Computed values

Within DFT-r2SCAN, Al3In5N4P4 (Cm) (remark: doubtful: it includes the strain energy of another functional's geometry) is found to have a ΔE_mix vs. R3m Al2NP and R3m In2NP of -9.267 meV atom⁻¹.